Calculated properties

HSE06-D3(BJ)//r²SCAN+rVV10 predicts that the reaction [C5H9O2]* + Ru(EtCp)2 → EtCp* + [C5H9O2]Ru(EtCp) (Ru(EtCp)2 = bis(ethylcyclopentadienyl)ruthenium) at a full inhibitor layer of pivalic acid (bound by tBuCOOH + OH* → C5H9O2* + H2O; 0.7 per nm²) on methyl-terminated amorphous SiO2 with residual OH (2.8 Si-CH3 and 1.4 OH per nm²), a model of SiOCH (surface cell area 1.45 nm²) (remark: not checked against measurements; a higher saddle may lie on the way; from a constrained structure, not a true saddle; one patch of a glass that a learned potential made; the slab may have a lower form) has a ΔE‡ relative to the separated reactants of 3.76 eV and a transition-state energy relative to the adsorbed state of 4.61 eV.